OH-terminated α-cristobalite SiO$_2$(101) with 4.9 single Si-OH groups per nm², band of the O-H stretch of weakly hydrogen-bonded OH bonded to Si (the higher in wavenumber of 2 such; 2 modes per cell) at the reacting site before the step O-H* + Si(nPr)Cl3 → O-Si(nPr)Cl2* + HCl, cell covering 1.6 square nanometres by DFT-PBEsol (remark: such values missed their lab check in r2SCAN+rVV10) -> harmonic vibrational frequency (intensity-weighted average) 3588 cm⁻¹